First-principles data

crystal  symmetry  system  method  remark  result
zinc-blende AlAs  F-43m, no. 216  substitutional magnesium on the aluminum site  DFT-r2SCAN  -  Bader charge on Mg for defect charge state q = -1 1.60 e
MgCl2(10-14)  -  top Mg atom (originally bonded to 5 Cl) carrying 2 OiPr (the surface has 2 Cl fewer), 1.56 nm² cell  r2SCAN+rVV10  -  Bader charge of the Mg atom 1.75 e; net Bader charge of all ligands -1.76 e; distance the Mg atom is displaced outwards 0.05 angstrom; minimum Mg-surface bond length 2.42 angstrom; CN of Mg to the surface (remaining bonds, excluding ligands) 2
bixbyite Dy2O3  -  magnesium at an interstitial site  DFT-r2SCAN  this charge state isn't settled  Bader charge on Mg for defect charge state q = +2 1.71 e; Bader charge on Mg for defect charge state q = -1 1.73 e
cubic perovskite SrTiO3  -  substitutional magnesium on the titanium site  DFT-r2SCAN  -  Bader charge on Mg for defect charge state q = 0 1.75 e; Bader charge on Mg for defect charge state q = -2 1.75 e
B-Nb2O5  -  magnesium at an interstitial site  DFT-r2SCAN  -  Bader charge on Mg for defect charge state q = +2 1.75 e
MgO (100) surface, no adsorbates  -  top Mg atom (originally bonded to 5 O) carrying 2 CF3COO (the surface has 2 H on its O atoms), 1.41 nm² cell  r2SCAN+rVV10  a state may be metastable  Bader charge of the Mg atom 1.75 e; net Bader charge of all ligands -1.95 e; distance the Mg atom is displaced outwards 1.30 angstrom; minimum Mg-surface bond length 1.96 angstrom; CN of Mg to the surface (remaining bonds, excluding ligands) 2
GaN(10-10) surface without adsorbates  -  neutral Mg atom on Ga's site, 1.32 nm² cell  r2SCAN+rVV10  a carrier lies partly on the slab's underside  Bader charge of the Mg atom (in the top atomic layer) 1.70 e; Bader charge of the Mg atom (in the second atomic layer) 1.70 e; Bader charge of the Mg atom (in the third atomic layer) 1.69 e; Bader charge of the Mg atom (in the fourth atomic layer) 1.69 e; Bader charge of the Mg atom (in the sixth atomic layer) 1.69 e
inverse spinel Zn2SnO4  P4122, no. 91  magnesium at an interstitial site  DFT-r2SCAN  the guest may have taken a host atom's site  Bader charge on Mg for defect charge state q = +2 1.75 e
ZB GaAs  -  substitutional magnesium on the gallium site  DFT-r2SCAN  -  Bader charge on Mg for defect charge state q = -1 1.59 e
alpha-AlF3  R-3c  interstitial Mg  DFT-r2SCAN  the guest may have taken a host atom's site  Bader charge on Mg for defect charge state q = 0 1.80 e
CuAu-ordered Ga0.5Al0.5As  P-4m2, no. 115  magnesium at an interstitial site, an ordered alloy  DFT-r2SCAN  the guest may have taken a host atom's site  Bader charge on Mg for defect charge state q = 0 1.59 e
GaAl7N8  Cm  interstitial Mg, an ordered alloy  DFT-r2SCAN  this charge state isn't settled  Bader charge on Mg for defect charge state q = +2 1.67 e; Bader charge on Mg for defect charge state q = 0 1.68 e; Bader charge on Mg for defect charge state q = -1 1.66 e; Bader charge on Mg for defect charge state q = -2 1.67 e
monoclinic HfO2  P21/c  interstitial Mg  DFT-r2SCAN  the guest may have taken a host atom's site; this charge state isn't settled  Bader charge on Mg for defect charge state q = -2 1.74 e
GeSi3  P-4m2  interstitial Mg, an ordered alloy  DFT-r2SCAN  may be far off, from a poor partition  Bader charge on Mg for defect charge state q = +2 1.64 e
1T-HfS2  P-3m1  interstitial Mg  r2SCAN+rVV10  -  Bader charge on Mg for defect charge state q = +2 1.71 e
cubic BAs  -  substitutional magnesium on the boron site  DFT-r2SCAN  this charge state isn't settled  Bader charge on Mg for defect charge state q = 0 1.56 e
As2Se3  C2/m  interstitial Mg  r2SCAN+rVV10  -  Bader charge on Mg for defect charge state q = +2 1.66 e; Bader charge on Mg for defect charge state q = 0 1.63 e
molybdenite (MoS2)  P63/mmc, no. 194  magnesium at an interstitial site  r2SCAN+rVV10  -  Bader charge on Mg for defect charge state q = +2 1.71 e; Bader charge on Mg for defect charge state q = +1 1.67 e; Bader charge on Mg for defect charge state q = 0 1.65 e
fluorite CaF2  -  substitutional magnesium on the calcium site  DFT-r2SCAN  this charge state isn't settled  Bader charge on Mg for defect charge state q = +1 1.81 e
rutile TiO2  P42/mnm  Mg on Ti's site  DFT-r2SCAN  -  Bader charge on Mg for defect charge state q = 0 1.76 e; Bader charge on Mg for defect charge state q = -2 1.76 e
ordered Hf0.5Zr0.5O2  Cmmm, no. 65  substitutional magnesium on the hafnium site  DFT-r2SCAN  -  Bader charge on Mg for defect charge state q = 0 1.77 e; Bader charge on Mg for defect charge state q = -2 1.77 e
MgF2(110)  -  top Mg atom (originally bonded to 5 F) carrying 1 py (py = pyridine), 1.58 nm² cell  r2SCAN+rVV10  -  Bader charge of the Mg atom 1.79 e; net Bader charge of all ligands 0.04 e; distance the Mg atom is displaced outwards 0.19 angstrom; minimum Mg-surface bond length 2.00 angstrom; CN of Mg to the surface (remaining bonds, excluding ligands) 5
ordered In0.75Al0.25As  P-43m, no. 215  substitutional magnesium on the indium site, an ordered alloy  r2SCAN+rVV10  -  Bader charge on Mg for defect charge state q = -1 1.59 e
In4AsP3  P-43m  interstitial Mg, an ordered alloy  r2SCAN+rVV10  -  Bader charge on Mg for defect charge state q = +2 1.64 e
β-Ga2O3  -  substitutional magnesium on the gallium site, on the 4i site with 6 O neighbours at a mean 2.00 Å  DFT-r2SCAN  -  Bader charge on Mg for defect charge state q = -1 1.76 e
YAl3N4  Cm  interstitial Mg, an ordered alloy  DFT-r2SCAN  -  Bader charge on Mg for defect charge state q = +2 1.69 e; Bader charge on Mg for defect charge state q = 0 1.70 e